orthorhombic CrYO3, +1.6% [100] uniaxial strain, lateral dimensions fixed by vdW-DF (remark: not the ground state) → reciprocal of the direction-averaged inverse hole effective mass 2.551 mₑ, largest local spin magnetic moment μ_spin 2.751 μ_B [experiment: unstrained CrYO3 (Pnma): ordered moment = 2.96 μB (for Cr, 4.2 K)]
Al5PSb4 (space group I-4), at 1.5 GPa by TASK → reciprocal of the direction-averaged inverse hole effective mass 0.293 mₑ
Cd4Mg3Se7 (space group No. 160) by HLE16 → reciprocal of the direction-averaged inverse hole effective mass 0.654 mₑ
C6Cl2N4S2 (space group No. 14) by rVV10 (remark: doubtful) → reciprocal of the direction-averaged inverse hole effective mass 4.039 mₑ
Al3GaSc3N7 (space group No. 160), +2% uniaxial deformation along [1-100] by PBEsol → reciprocal of the direction-averaged inverse hole effective mass 0.602 mₑ, strain energy 4.275 meV atom⁻¹, uniaxial tensile stress (negative in compression) 7.036 GPa
Y4H11F (space group No. 8) by HSE06 (remark: doubtful) → reciprocal of the direction-averaged inverse hole effective mass 0.232 mₑ
C6H3F3 (space group No. 15) by LDA (remark: doubtful) → reciprocal of the direction-averaged inverse hole effective mass 6.618 mₑ
C10H10Cl2HgN6O2 (space group P-1), at 1.5 GPa by HSE06+D3(BJ) (remark: doubtful) → reciprocal of the direction-averaged inverse hole effective mass 1.507 mₑ
ScTiO3 (space group Pmn21) by HSE06 (remark: doubtful) → reciprocal of the direction-averaged inverse hole effective mass 1.907 mₑ
Au2TlKI4 (space group No. 23) by LAK → reciprocal of the direction-averaged inverse hole effective mass 1.501 mₑ
hexagonal NiSrO3, biaxial ε_∥ = +0.8%, (11-20) plane by r2SCAN (remark: doubtful) → reciprocal of the direction-averaged inverse hole effective mass 3.705 mₑ
2H-ZnSe, -1.5% uniaxial deformation along [11-20] by PBEsol → reciprocal of the direction-averaged inverse hole effective mass 0.265 mₑ, strain energy 1.250 meV atom⁻¹, uniaxial tensile stress (negative in compression) -1.200 GPa [experiment: unstrained ZnSe (phase not stated): hole mass = 0.6 m_e (300 K, zincblende and wurtzite not distinguished)]